When V_O near the Si4O5N2/Si(001) interface (1.9 Å into the amorphous Si4O5N2 from interface 1, total charge 0, reaction: among the atoms of Si-Si + H2O, a step that breaks Si-Si and O-H and forms Si-H and Si-H) is calculated with r²SCAN (remark: one path at one site in one model; not checked against measurements), the energy of the reaction-path starting point relative to the neutral site and H2O at infinite separation is 0.58 eV and the final-state energy relative to the isolated neutral site and gas-phase H2O is 0.71 eV.